Computed values

Crystal & Symmetry & Theory & Result \\
\hline
NaSrPaZrO6 & Pc, No. 7 & r2SCAN meta-GGA & electron polaron level depth (E_CBM − ε_pol) 1.90 eV; electron self-trapping energy 0.96 eV; self-trapping energy E_ST of an electron polaron on a metal or metalloid atom 0.96 eV \\
SrBiAlTiO6 & R3 & HSE06 hybrid DFT & calculated minimum vertical gap between the valence and conduction bands 3.93 eV; calculated band-gap energy (incl. SOC) 3.45 eV \\
CaY6Mn5O18 & P1, No. 1 & r2SCAN+U & max. atomic moment 3.38 μ_B; volume magnetization μ_0M 0.64 T; lowest energy among non-FM spin configurations, referenced to FM 5 meV per magnetic atom \\
Ba4HfTi3O12 & I4mm & HSE06 hybrid DFT & density 6.69 g/cm^3; ΔE vs. competing phases 8 meV atom⁻¹ \\